Compound, Symmetry, Case, Method, Remark, Result
Bi₃SbTe₆, -, "free-standing 2D crystal, +1.5% biaxial strain in its plane", PBE+D3(BJ), -, "hole mass (harmonic mean over directions) 0.525 m_e; energy relative to the unstrained cell 3.410 meV/atom; mean in-plane stress, positive in tension 1.100 N/m"
ordered InP₀.₂₅As₀.₅Sb₀.₂₅, "R3m, No. 160", -, DFT-PBE, -, volume 30.5 Å³ per atom
ordered In₀.₅Ga₀.₅As, "R3̄m, No. 166", on the lattice of InGaSb2, DFT-PBE, -, density of states within about 0.2 eV of the Fermi level 0.755 states/eV per atom; mean Fermi velocity 6.234 10⁵ m/s
ZnCa₃O₄, "Pmm2, No. 25", -, rigid-ion Morse (force field), without LO-TO splitting, highest zone-center phonon 606 cm⁻¹
ordered CuIn₀.₅Ga₀.₅O₂, "P3̄m1, No. 164", at 12 GPa, DFT-r2SCAN, -, theoretical smallest direct gap 1.752 eV
SnWS4, Imma, -, DFT-PBE, -, volume 23.8 Å³ per atom
PbEuBaP₂, "Cmc2₁, No. 36", -, PBE+U, -, magnetic moment 1.40 μB per atom
LaNiO3, R-3c, -, SCAN, -, density of states within about 0.2 eV of the Fermi level 0.294 states/eV per atom
YGe2TaO8, I-4m2, -, DFT-PBE, doubtful, electron effective mass 0.45 electron masses
NbMo, Cmmm, -, DFT-PBE, -, density 9.333 g/cm³; mean distance to the nearest neighbour 2.780 Å; lattice constant a 3.229 Å; lattice constant b 4.599 Å; lattice constant c 4.525 Å; mean distance from the Nb site to its 14 nearest neighbours 2.980 Å
calcium, "Fm3̄m, No. 225", at 8 GPa, WC, -, elastic constant C44 23.90 GPa
CuGeO₂, "P4/nmm, No. 129", -, DFT (LDA), -, density of states within about 0.2 eV of the Fermi level 0.357 states/eV per atom